Re2IrNi3Ga2 in P-4m2, on the lattice of Mn2IrNi3Ga2 / PBEsol / density of states within about 0.2 eV of the Fermi energy 1.024 states/eV per atom